First-principles data

r²SCAN+rVV10 predicts that antipolar orthorhombic (Pbca) Hf0.5Zr0.5O2 with Lu on 6.25% of the cation sites and compensating vacancies on 1.56% of the O sites (clamped to the polar phase's (001) plane at +2% biaxial strain, in its own lowest orientation, one quasi-random Hf15Zr15Lu2O63 cell) has a mean Bader charge of Lu of 2.21 e, a mean Bader charge of Hf of 2.73 e, a mean Bader charge of Zr of 2.69 e and a mean Bader charge of O of -1.36 e.